Computed values

r2SCAN gives the neutral V_Se defect in Tl3AsSe3 (thallium arsenic selenide) (space group R3m, #160) (28-atom cell) an average nearest-neighbor outward relaxation at the defect site of -0.145 Å and a largest host-atom relaxation distance of 0.462 Å.
PBE gives a neutral As vacancy (site 3 of 5) in Ga3Al2As5 (space group R3m) (40-atom cell) an average nearest-neighbor outward relaxation at the defect site of -0.171 Å and a largest host-atom relaxation distance of 0.499 Å.
rev-vdW-DF2 predicts that the neutral V_Te defect (next to 3 Nb) in Nb1 Te4 W1 (space group P-6m2, #187) (24-atom cell) has an average nearest-neighbor outward relaxation at the defect site of 0.254 Å and a largest host-atom relaxation distance of 0.434 Å.
PBEsol predicts that the neutral V_Pt defect in Pd1 Pt1 Te4 (space group P2_1/c, #14) (24-atom cell) has an average nearest-neighbor outward relaxation at the defect site of -0.063 Å and a largest host-atom relaxation distance of 0.095 Å.
r2SCAN gives the neutral V_Ga defect (site 5 of 5) in As1 Ga5 P3 Sb1 (space group Cm, #8) (30-atom cell) an average nearest-neighbor outward relaxation at the defect site of -0.515 Å and a largest host-atom relaxation distance of 2.113 Å.
r2SCAN gives the neutral Ge_Si defect (next to 1 Mo, 5 Si and 4 W) in Ge1 Mo1 Si5 W2 (space group Cm, #8) (27-atom cell) an average nearest-neighbor outward relaxation at the defect site of 0.022 Å and a largest host-atom relaxation distance of 0.031 Å.
PBEsol gives a neutral N vacancy (next to 1 Hf and 5 Ti) in HfTi3N4 (space group Cmmm) (32-atom cell) an average nearest-neighbor outward relaxation at the defect site of 0.083 Å and a largest host-atom relaxation distance of 0.097 Å.
PBE predicts that the neutral V_Si defect (site 1 of 6) in Ge4 Si3 Sn1 (space group P3m1, #156) (48-atom cell) has an average nearest-neighbor outward relaxation at the defect site of -0.261 Å and a largest host-atom relaxation distance of 0.307 Å.
PBE gives the neutral V_Fe defect (6-fold site) in As1 Fe2 O6 Sb1 (space group R3m, #160) (30-atom cell) an average nearest-neighbor outward relaxation at the defect site of 0.193 Å and a largest host-atom relaxation distance of 0.333 Å.
r2SCAN gives the neutral Pb_As defect (8-fold site) in As2 Mg4 P2 Pb1 (space group P4/mmm, #123) (36-atom cell) an average nearest-neighbor outward relaxation at the defect site of 0.095 Å and a largest host-atom relaxation distance of 0.477 Å.
PBEsol predicts that the neutral V_N defect (site 1 of 3) in Ga2 N1 P1 (space group P3m1, #156) (36-atom cell) has an average nearest-neighbor outward relaxation at the defect site of 0.044 Å and a largest host-atom relaxation distance of 0.306 Å.
PBE+D3(BJ) predicts that the neutral V_Pt defect in sudovikovite (platinum(IV) selenide) (under +1.5% of biaxial strain in the (0001) plane, 27-atom cell) has an average nearest-neighbor outward relaxation at the defect site of 0.123 Å and a largest host-atom relaxation distance of 0.303 Å.
PBEsol gives the neutral Ni_Si defect in Co1 Ni3 Si8 (space group Pm-3m, #221) (24-atom cell) an average nearest-neighbor outward relaxation at the defect site of 0.082 Å and a largest host-atom relaxation distance of 0.096 Å.
PBE+D3(BJ) predicts that a neutral Mo vacancy in 2H-MoSe2 (space group P63/mmc) (24-atom cell) has an average nearest-neighbor outward relaxation at the defect site of -0.069 Å and a largest host-atom relaxation distance of 0.069 Å.
r2SCAN predicts that the neutral Al_As defect in Al1 As1 C2 Ti4 (space group P-6m2, #187) (32-atom cell) has an average nearest-neighbor outward relaxation at the defect site of 0.068 Å and a largest host-atom relaxation distance of 0.081 Å.
r2SCAN gives the neutral V_Hf defect in Hf1 Zr4 (space group P-6m2, #187) (40-atom cell) an average nearest-neighbor outward relaxation at the defect site of -0.042 Å and a largest host-atom relaxation distance of 0.155 Å.